* Ru monomer on Cu(111) with a quarter of the first-layer atoms replaced by Ir: GGA-PBEsol (remark: not checked against measurements; the added element's arrangement is assumed) hopping diffusion barrier in the easiest direction 0.390 eV, barrier for exchange with a surface atom 0.970 eV